With a collision-limit estimate on CCSD(T)//PBE0-D3(BJ), we obtain for the gas-phase reaction [GaCl2(NEtMe)]2 → 2 GaCl2(NEtMe) (remark: not checked against measurements) an upper limit of log10 k∞ (k∞ in s⁻¹) at 200 °C of -5.7, an upper limit of log10 k∞ (k∞ in s⁻¹) at 300 °C of -1.0 and an upper limit of log10 k∞ (k∞ in s⁻¹) at 400 °C of 2.3.